First-principles data

## C14H7NaO8 (#2)
r2SCAN+rVV10 results
exfoliation energy: 16.1 meV/Å²
exfoliation energy: 22 meV/atom
layer ionisation energy: 6.16 eV
layer electron affinity: 3.98 eV

## BaSrCu2 (P63mc)
r2SCAN+rVV10 results
exfoliation energy: 43.2 meV/Å²
exfoliation energy: 176 meV/atom
layer states at Fermi level: 0.71 per eV per atom
layer step in vacuum level: 0.14 eV
layer thickness between outermost nuclei: 4.05 Å

## Na2UI6 (sodium uranium iodide) (#148)
r2SCAN+rVV10 results
exfoliation energy: 10.7 meV/Å²
exfoliation energy: 61 meV/atom
layer ionisation energy: 6.23 eV
layer electron affinity: 5.20 eV

## Th(HPO3)2 (P-3m1)
r2SCAN+rVV10 results
exfoliation energy: 16.3 meV/Å²
exfoliation energy: 44 meV/atom
layer ionisation energy: 7.05 eV
layer electron affinity: 1.18 eV

## In(NH3)(NH2)F2 (P21/c)
r2SCAN+rVV10 results
exfoliation energy: 28.0 meV/Å²
exfoliation energy: 45 meV/atom
layer ionisation energy: 6.35 eV
layer electron affinity: 1.81 eV
layer thickness between outermost nuclei: 4.92 Å

## Pt3GeBi5 (#157)
r2SCAN+rVV10 results
exfoliation energy: 52.8 meV/Å²
exfoliation energy: 219 meV/atom
layer states at Fermi level: 0.30 per eV per atom
layer step in vacuum level: 0.61 eV
layer thickness between outermost nuclei: 3.59 Å

## CoCl2 (R-3m)
r2SCAN+U+rVV10 results
exfoliation energy: 13.5 meV/Å²
exfoliation energy: 49 meV/atom
layer ionisation energy: 7.71 eV
layer electron affinity: 4.55 eV

## TaPdTe5 (tantalum palladium telluride) (#63)
r2SCAN+rVV10 results
exfoliation energy: 21.4 meV/Å²
exfoliation energy: 88 meV/atom
layer states at Fermi level: 0.18 per eV per atom
layer work function: 4.84 eV
layer thickness between outermost nuclei: 4.43 Å

## PtO2 (Cmce)
r2SCAN+rVV10 results
exfoliation energy: 25.3 meV/Å²
exfoliation energy: 71 meV/atom
exfoliation energy from a better stacking: 28.4 meV/Å²

## Sr2CaZn2Ge2 (strontium calcium zinc germanide) (#166)
r2SCAN+rVV10 results
exfoliation energy: 57.2 meV/Å²
exfoliation energy: 130 meV/atom
layer states at Fermi level: 0.22 per eV per atom
layer band overlap: 0.14 eV
layer work function: 3.10 eV

## C2H8CuMoN2O4 (P21/c)
r2SCAN+rVV10 results
exfoliation energy: 15.8 meV/Å²
exfoliation energy: 16 meV/atom
layer ionisation energy: 4.95 eV
layer electron affinity: 3.22 eV

## SrRhSi (strontium rhodium silicide) (#129)
r2SCAN+rVV10 results
exfoliation energy: 55.1 meV/Å²
exfoliation energy: 152 meV/atom
layer states at Fermi level: 0.79 per eV per atom
layer work function: 2.74 eV
layer thickness between outermost nuclei: 5.28 Å

## C12H13CdNO6S2 (P21)
r2SCAN+rVV10 results
exfoliation energy: 12.1 meV/Å²
exfoliation energy: 9 meV/atom
layer ionisation energy: 6.17 eV
layer electron affinity: 1.90 eV

## niobium diselenide (#194), layer: kind 2 of 2
r2SCAN+rVV10 results
exfoliation energy: 25.1 meV/Å²
exfoliation energy: 88 meV/atom
layer ionisation energy: 5.91 eV
layer electron affinity: 5.53 eV

## Sb2Se2S (#166)
r2SCAN+rVV10 results
exfoliation energy: 19.2 meV/Å²
exfoliation energy: 53 meV/atom
layer ionisation energy: 5.58 eV

## Ba(H2PO2)2 (Ccce)
r2SCAN+rVV10 results
exfoliation energy: 11.0 meV/Å²
exfoliation energy: 19 meV/atom
layer ionisation energy: 6.51 eV
layer electron affinity: 0.44 eV

## cobalt(II) iodide (#164)
r2SCAN+U+rVV10 results
exfoliation energy: 14.2 meV/Å²
exfoliation energy: 67 meV/atom
layer ionisation energy: 6.21 eV

## Pd5BiSe2 (I4/mmm)
r2SCAN+rVV10 results
exfoliation energy: 32.3 meV/Å²
exfoliation energy: 70 meV/atom
layer states at Fermi level: 0.45 per eV per atom
layer work function: 4.88 eV
layer thickness between outermost nuclei: 6.62 Å

## InTlGe2Cl8 (#2)
r2SCAN+rVV10 results
exfoliation energy: 16.0 meV/Å²
exfoliation energy: 70 meV/atom
layer ionisation energy: 6.74 eV

## Li2MnBr6 (P-31m)
r2SCAN+U+rVV10 results
exfoliation energy: 11.6 meV/Å²
exfoliation energy: 47 meV/atom
exfoliation energy from a better stacking: 13.3 meV/Å²
layer ionisation energy: 7.34 eV

## Sr2PdZn (R3m)
r2SCAN+rVV10 results
exfoliation energy: 44.2 meV/Å²
exfoliation energy: 185 meV/atom
layer states at Fermi level: 0.65 per eV per atom
layer work function: 2.92 eV
layer thickness between outermost nuclei: 3.94 Å

## Zr3TiS8 (zirconium titanium sulfide) (#166)
r2SCAN+rVV10 results
exfoliation energy: 16.4 meV/Å²
exfoliation energy: 62 meV/atom
exfoliation energy from a better stacking: 18.7 meV/Å²
layer ionisation energy: 6.64 eV
layer electron affinity: 5.63 eV

## AuGe2S2 (C2/m)
r2SCAN+rVV10 results
exfoliation energy: 17.4 meV/Å²
exfoliation energy: 35 meV/atom
layer states at Fermi level: 0.29 per eV per atom
layer work function: 5.84 eV
layer thickness between outermost nuclei: 8.41 Å

## Ba8Pd3As (barium palladium arsenide) (#166)
r2SCAN+rVV10 results
exfoliation energy: 34.3 meV/Å²
exfoliation energy: 214 meV/atom
exfoliation energy from a better stacking: 34.6 meV/Å²
layer states at Fermi level: 1.06 per eV per atom
layer work function: 2.46 eV